Calculated properties

Q: What does optB86b-vdW give for a film, in (001) orientation, of SnTaTi (thickness ≈ 7 Å, Pb substituted for the outermost Sn)?
A: The near-Fermi-level density of states (DOS, window half-width ≈ 0.2 eV) is 0.728 states/eV per atom.